Relaxed structures from a DFT study of a Ga dangling bond (backed by two Sb and one O) near the interface of Al2O3 on Ga-terminated GaSb(001)

They can include metastable forms and reference structures, such as a clean host or a free molecule. Learned potentials proposed many of the starting structures, and made any amorphous part.

A reaction's end (Al62FGa48H2O104Sb40, net moment 1 μB), relaxed in HSE06:
257
Lattice="12.2634 0 0 0 12.2634 0 -0.6517 0.1208 28.6474" pbc="T T T"
Ga 0.923 2.998 0.027
O 9.062 8.464 0.023
Ga 2.752 6.545 0.332
Ga 5.925 2.763 0.354
Ga 0.23 8.5 0.363
Ga 7.22 9.109 0.392
Ga 8.475 6.592 0.5
H 7.162 7.519 1.11
Sb 10.738 1.862 1.395
Sb 4.21 1.373 1.738
Sb 4.564 7.965 1.651
Sb 1.349 10.565 1.75
Sb 7.952 11.135 1.749
Sb 7.426 4.468 1.806
Sb 1.612 4.707 1.877
Sb 10.656 7.382 1.919
Ga 11.951 12.235 3.043
Ga 9.177 3.079 3.228
Ga 5.81 6.168 3.189
Ga 9.148 9.236 3.246
Ga 5.995 12.183 3.18
Ga 2.999 9.198 3.332
Ga 3.014 3.045 3.389
Ga 12.178 5.996 3.479
Sb 1.29 1.496 4.693
Sb 7.541 1.53 4.69
Sb 7.512 7.656 4.696
Sb 1.465 7.659 4.84
Sb 4.486 10.76 4.836
Sb 10.615 10.761 4.807
Sb 10.589 4.528 4.93
Sb 4.496 4.626 4.87
Ga 2.889 0.03 6.277
Ga 6.085 3.076 6.276
Ga 9.032 6.186 6.305
Ga -0.077 9.237 6.29
Ga 6.039 9.193 6.31
Ga 9.033 12.287 6.282
Ga -0.123 2.989 6.396
Ga 2.945 6.127 6.386
Sb 4.477 1.575 7.762
Sb 7.542 4.617 7.841
Sb 10.636 7.712 7.791
Sb 10.548 1.505 7.89
Sb 1.403 4.598 7.89
Sb 4.471 7.691 7.86
Sb 7.563 10.749 7.856
Sb 1.384 10.766 7.857
Ga 6 0.067 9.317
Ga 2.987 3.063 9.359
Ga 9.062 3.111 9.39
Ga 6.004 6.147 9.35
Ga -0.142 6.183 9.372
Ga 2.881 9.196 9.361
Ga 9.163 9.243 9.353
Ga -0.174 12.259 9.414
Sb 7.643 7.648 10.782
Sb 4.442 10.769 10.759
Sb 1.39 1.572 10.858
Sb 7.515 1.601 10.929
Sb 4.478 4.625 10.897
Sb 10.582 4.67 10.9
Sb 1.34 7.713 10.98
Sb 10.611 10.743 11.028
Ga 6.056 9.221 12.106
Ga 2.922 12.246 12.318
Ga -0.123 3.15 12.374
Ga 2.921 6.139 12.415
Ga 9.034 0.066 12.481
Ga 6.096 3.232 12.495
Ga 9.072 6.187 12.478
Ga -0.119 9.258 12.657
Sb 4.764 7.564 13.617
Sb 4.281 1.742 13.694
Sb 7.304 10.784 13.78
Sb 10.668 1.599 13.937
Sb 1.291 4.71 13.999
Sb 7.677 4.675 14.143
Sb 1.537 10.833 14.089
Sb 10.407 7.764 14.184
Ga 3.464 9.241 15.068
Ga 2.421 2.696 15.285
Ga 0.168 0.425 15.518
Ga 8.431 9.118 15.486
Ga 9.49 3.305 15.587
Ga 11.77 5.964 15.569
Ga 6.296 6.393 15.644
H 4.41 0.266 15.681
Ga 5.64 11.572 15.692
O 2.417 7.909 16.05
O 1.35 1.592 16.222
O 4.476 5.729 16.248
O 4.862 9.897 16.169
O 6.044 2.883 16.288
O 10.827 4.517 16.333
O 6.989 8.121 16.283
O -0.294 9.464 16.39
F 3.478 3.438 16.613
O 7.059 12.304 16.688
Al 0.907 8.347 16.855
O 9.097 10.296 16.912
O 8.793 2.32 17.017
Al 5.202 4.209 17.014
Al 7.08 1.785 17.11
Al 3.418 6.822 17.057
O 11.482 12.198 17.115
O 0.339 6.706 17.178
Al 10.856 10.533 17.158
O 6.611 5.428 17.338
Al 5.813 8.892 17.459
Al 11.533 4.111 17.907
O 11.287 2.413 17.988
O 4.265 8.118 17.954
Al 7.892 11.201 17.972
O 6.226 10.482 18.268
O 1.6 8.925 18.406
Al 9.701 1.722 18.532
O 0.96 4.252 18.491
O 9.034 6.747 18.5
Al -0.001 0.923 18.614
O 2.735 6.144 18.567
Al 7.406 6.301 18.619
O 4.614 3.81 18.707
O 8.56 0.322 18.806
O 6.441 1.799 18.769
O 4.069 0.443 18.933
Al 0.803 6.04 18.857
O 6.58 7.882 18.908
O 11.145 10.149 18.876
O 1.123 11.72 18.905
O 11.25 5.421 19.056
Al 4.784 2.085 19.212
Al 3.191 8.712 19.186
Al 0.604 10.122 19.223
O 1.472 1.723 19.448
Al 5.155 11.272 19.503
Al 3.688 5.004 19.583
O 8.355 10.051 19.649
Al 2.48 0.237 19.738
Al 10.163 6.573 19.74
O 3.575 10.352 19.721
O 8.832 2.669 19.767
O 10.941 0.991 19.867
Al 1.145 3.341 19.991
Al 7.597 1.257 20.138
Al 9.991 9.863 20.135
O 7.358 5.354 20.16
Al 7.048 8.961 20.182
O 0.784 6.95 20.334
O 10.173 8.191 20.548
O 6.095 0.143 20.692
O 2.591 4.148 20.666
O 4.718 5.925 20.703
O 5.797 10.013 20.779
O 4.15 2.13 20.878
O 0.805 9.69 20.87
Al 8.005 3.852 21.009
O 3.237 8.25 20.955
O -0.098 3.534 21.213
Al 10.226 1.799 21.33
O 6.852 2.551 21.283
O 2.614 11.785 21.434
O 8.801 0.666 21.515
O 10.346 6.03 21.539
Al 6.427 6.101 21.562
Al 3.297 10.096 21.613
O 7.149 7.847 21.676
Al 1.295 7.937 21.673
O 10.502 10.548 21.741
O 9.517 3.441 21.922
Al 3.81 6.835 21.916
Al 5.485 1.786 21.977
Al 10.905 4.465 22.008
Al 3.03 3.088 22.077
Al 6.168 11.233 22.082
O 1.739 1.844 22.244
Al 10.489 7.656 22.183
Al -0.065 10.141 22.333
O 7.266 4.85 22.51
Al 9.2 11.561 22.485
O 7.767 10.481 22.587
O 2.271 6.625 22.724
O -0.249 8.338 22.697
O 11.33 1.583 22.759
Al 1.947 0.265 22.872
O 2.104 9.345 22.86
O 4.619 10.59 22.852
O 5.16 6.541 23.018
O 6.104 0.57 23.145
Al 0.426 2.841 23.089
Al 7.675 8.768 23.143
O 4.48 2.806 23.177
O 1.954 3.938 23.298
O 0.478 11.558 23.309
O 9.277 7.972 23.451
O 11.602 4.284 23.588
O 9.868 12.08 23.987
O 3.266 0.453 24.096
Al 7.792 4.391 24.079
Al 2.056 5.48 24.118
Al 11.576 0.46 24.189
Al 4.23 11.249 24.427
Al 6.919 1.25 24.59
O 8.036 2.692 24.621
O 9.163 5.316 24.626
Al 5.072 5.875 24.637
Al 1.918 9.103 24.571
Al 3.977 2.018 24.652
O 6.895 8.993 24.689
O 0.512 1.781 24.773
Al 9.482 6.99 24.964
O 3.557 5.125 25.073
O 6.439 4.894 25.166
Al 11.327 4.954 25.199
O 2.981 10.316 25.201
O 7.618 12.077 25.208
O 0.793 5.586 25.327
O 2.297 7.565 25.331
O 0.367 9.111 25.426
O 5.435 1.598 25.547
O 11.064 6.76 25.598
Al 9.394 11.984 25.746
O 5.13 7.21 25.776
Al 6.996 10.45 25.826
O 5.346 11.283 25.803
O 11.275 11.814 25.842
O 2.991 2.633 25.92
Al 9.158 2.928 26.13
Al 0.502 7.278 26.056
O 10.715 3.673 26.213
O 8.608 7.816 26.173
Al 1.284 2.31 26.283
Al 6.76 7.786 26.313
Al -0.157 10.434 26.515
O 8.739 10.5 26.482
Al 3.572 7.474 26.588
O 9.176 1.245 26.717
Al 3.166 4.353 26.751
Al 5.158 0.455 26.93
Al 6.554 4.638 26.978
Al 3.005 10.476 26.977
O 6.41 9.294 27.165
O 7.876 3.47 27.267
O 1.4 3.833 27.259
Al 9.273 9.066 27.273
O 1.326 10.945 27.305
O 4.918 3.987 27.445
O 6.964 6.308 27.45
O 3.094 6.024 27.51
O 3.462 8.923 27.486
O 10.984 9.45 27.519
O 3.615 12.073 27.547
O 0.839 1.462 27.81
O 0.669 7.46 27.89
O 6.217 1.281 28.112
Ga 8.09 1.643 28.272
Ga 1.852 12.364 28.641

A reaction's end (Al62FGa48HO104Sb40), relaxed in HSE06:
256
Lattice="12.2634 0 0 0 12.2634 0 -0.6517 0.1208 28.6474" pbc="T T T"
Ga 0.943 2.997 0.041
O 9.081 8.463 0.021
Ga 2.514 12.246 0
Ga 2.754 6.544 0.336
Ga 5.932 2.76 0.361
Ga 0.235 8.502 0.366
Ga 7.251 9.114 0.395
Ga 8.485 6.589 0.503
H 7.176 7.524 1.113
Sb 10.746 1.851 1.402
Sb 4.574 7.953 1.658
Sb 4.228 1.356 1.755
Sb 7.438 4.459 1.813
Sb 1.365 10.555 1.756
Sb 7.972 11.122 1.778
Sb 1.631 4.698 1.894
Sb 10.666 7.371 1.926
Ga 11.962 12.215 3.054
Ga 9.184 3.057 3.238
Ga 5.814 6.149 3.198
Ga 6.007 12.15 3.208
Ga 3.005 9.175 3.343
Ga 9.153 9.212 3.271
Ga 3.026 3.024 3.409
Ga 12.182 5.976 3.491
Sb 1.306 1.465 4.714
Sb 7.563 1.498 4.709
Sb 7.522 7.62 4.718
Sb 10.635 10.734 4.824
Sb 10.603 4.496 4.947
Sb 4.517 4.598 4.888
Sb 1.481 7.628 4.855
Sb 4.504 10.714 4.863
Ga 6.103 3.038 6.292
Ga 9.044 6.147 6.326
Ga -0.057 9.206 6.306
Ga 2.917 12.262 6.295
Ga 9.059 12.256 6.309
Ga -0.111 2.955 6.421
Ga 2.963 6.095 6.406
Ga 6.046 9.133 6.353
Sb 4.499 1.545 7.789
Sb 10.656 7.676 7.803
Sb 10.579 1.461 7.933
Sb 1.424 4.562 7.911
Sb 7.566 4.561 7.865
Sb 4.498 7.608 7.926
Sb 1.43 10.715 7.869
Sb 7.575 10.712 7.869
Ga 6.019 12.288 9.341
Ga 3.012 3.038 9.389
Ga 9.075 3.062 9.433
Ga 6.018 6.026 9.424
Ga -0.124 6.146 9.389
Ga 2.908 9.142 9.4
Ga 9.175 9.202 9.357
Ga -0.102 12.214 9.43
Sb 7.668 7.58 10.78
Sb 4.459 10.737 10.792
Sb 1.449 1.53 10.895
Sb 10.61 4.63 10.922
Sb 7.517 1.551 10.975
Sb 4.518 4.491 11.021
Sb 1.367 7.647 11.016
Sb 10.666 10.69 11.003
Ga 6.095 9.17 12.086
Ga -0.077 3.115 12.383
Ga 2.974 12.233 12.385
Ga 9.129 12.304 12.436
Ga 2.965 6.081 12.461
Ga 9.072 6.122 12.494
Ga 6.036 3.003 12.693
Ga -0.124 9.192 12.664
Sb 4.753 7.603 13.647
Sb 7.487 10.668 13.699
Sb 10.677 1.608 13.942
Sb 1.385 4.591 14.035
Sb 4.425 1.335 14.102
Sb 1.485 10.825 14.07
Sb 7.642 4.644 14.161
Sb 10.434 7.687 14.2
Ga 3.453 9.332 15.059
Ga 2.465 2.557 15.391
Ga 5.763 11.667 15.398
Ga 0.139 0.413 15.533
Ga 11.86 5.918 15.546
Ga 8.481 9.065 15.509
Ga 9.493 3.334 15.584
Ga 6.265 6.421 15.634
O 2.403 7.965 16.02
O 4.855 10.126 16.089
O 4.437 5.743 16.248
O 1.312 1.534 16.337
O 6.024 2.931 16.299
O 10.847 4.528 16.323
O 6.949 8.181 16.256
O -0.332 9.477 16.393
O 7.004 0.098 16.628
F 3.455 3.44 16.683
Al 0.891 8.377 16.838
O 9.07 10.316 16.904
O 8.787 2.346 17.005
Al 5.184 4.254 17.034
Al 3.402 6.876 17.03
Al 7.07 1.829 17.105
O 11.432 12.216 17.12
O 0.374 6.716 17.16
Al 10.827 10.55 17.169
O 6.584 5.482 17.335
Al 5.794 8.997 17.406
Al 11.535 4.148 17.909
O 4.243 8.227 17.864
Al 7.858 11.25 17.924
O 11.283 2.451 17.983
O 6.216 10.537 18.259
O 1.583 8.952 18.395
Al 9.7 1.746 18.518
O 0.964 4.296 18.498
O 9.01 6.8 18.495
Al 0.005 0.962 18.581
O 2.756 6.222 18.576
Al 7.378 6.357 18.616
O 4.624 3.86 18.73
O 8.534 0.355 18.769
O 6.428 1.829 18.761
O 4.057 0.489 18.924
Al 0.804 6.083 18.855
O 6.54 7.934 18.885
O 11.13 10.168 18.881
O 1.111 11.748 18.89
O 11.243 5.473 19.037
Al 4.776 2.127 19.219
Al 3.185 8.743 19.159
Al 0.592 10.15 19.218
O 1.469 1.752 19.449
Al 5.142 11.318 19.491
Al 3.687 5.055 19.59
Al 2.469 0.26 19.727
O 8.82 2.696 19.747
Al 10.143 6.606 19.731
O 8.338 10.081 19.654
O 3.562 10.388 19.695
O 10.934 1.016 19.845
Al 1.151 3.372 19.99
Al 7.589 1.287 20.125
Al 9.97 9.888 20.135
O 7.356 5.393 20.152
Al 7.023 8.999 20.166
O 0.785 6.981 20.337
O 10.167 8.218 20.547
O 6.087 0.177 20.686
O 2.594 4.183 20.667
O 4.723 5.967 20.707
O 5.772 10.052 20.77
O 4.15 2.164 20.883
O 3.246 8.283 20.936
O 0.803 9.723 20.867
Al 8.003 3.882 20.994
O -0.099 3.562 21.205
Al 10.23 1.82 21.315
O 6.849 2.583 21.273
O 2.62 11.811 21.425
O 8.8 0.69 21.495
O 10.342 6.053 21.529
Al 6.427 6.133 21.562
Al 3.308 10.121 21.598
O 7.135 7.882 21.664
Al 1.298 7.973 21.67
O 10.491 10.576 21.738
O 9.517 3.462 21.903
Al 3.816 6.879 21.919
Al 5.487 1.817 21.977
Al 10.903 4.489 22
Al 3.031 3.119 22.08
Al 6.162 11.265 22.075
O 1.743 1.87 22.248
Al 10.49 7.679 22.177
Al -0.079 10.171 22.321
O 7.268 4.876 22.503
Al 9.19 11.591 22.478
O 7.758 10.51 22.584
O 11.332 1.605 22.748
O 2.277 6.656 22.721
O -0.25 8.37 22.693
Al 1.951 0.285 22.864
O 2.12 9.361 22.852
O 4.62 10.616 22.851
O 5.163 6.569 23.024
O 6.111 0.599 23.14
Al 0.425 2.866 23.086
Al 7.67 8.794 23.135
O 4.48 2.829 23.183
O 1.95 3.969 23.295
O 0.478 11.58 23.299
O 9.272 7.993 23.442
O 11.597 4.305 23.58
O 9.863 12.112 23.981
O 3.265 0.466 24.096
Al 7.791 4.41 24.073
Al 2.061 5.509 24.119
Al 11.576 0.481 24.181
Al 4.227 11.26 24.429
Al 6.92 1.266 24.593
O 8.035 2.709 24.616
O 9.162 5.336 24.616
Al 5.074 5.892 24.638
Al 1.922 9.112 24.562
Al 3.979 2.03 24.653
O 6.896 9.008 24.686
O 0.506 1.802 24.773
Al 9.481 7.009 24.953
O 3.56 5.14 25.074
O 6.439 4.906 25.167
Al 11.325 4.972 25.193
O 2.982 10.324 25.203
O 7.618 12.092 25.212
O 0.793 5.6 25.326
O 2.302 7.573 25.326
O 0.375 9.121 25.425
O 5.435 1.608 25.55
O 11.064 6.779 25.586
Al 9.396 11.998 25.741
O 5.134 7.222 25.783
Al 7 10.461 25.824
O 5.348 11.291 25.801
O 11.277 11.82 25.83
O 2.989 2.647 25.917
Al 9.159 2.941 26.124
Al 0.502 7.29 26.055
O 10.711 3.692 26.205
O 8.61 7.827 26.169
Al 1.283 2.322 26.284
Al 6.765 7.795 26.317
Al -0.153 10.444 26.513
O 8.746 10.51 26.476
Al 3.573 7.482 26.59
O 9.183 1.26 26.711
Al 3.168 4.361 26.751
Al 5.164 0.46 26.931
Al 6.553 4.645 26.979
Al 3.005 10.482 26.978
O 6.421 9.305 27.17
O 7.877 3.477 27.266
O 1.402 3.842 27.264
Al 9.281 9.075 27.268
O 1.328 10.955 27.307
O 4.919 3.99 27.452
O 3.096 6.031 27.51
O 6.97 6.313 27.453
O 3.461 8.93 27.49
O 10.991 9.456 27.52
O 3.621 12.078 27.547
O 0.852 1.467 27.814
O 0.672 7.46 27.891
O 6.227 1.281 28.113
Ga 8.099 1.658 28.268
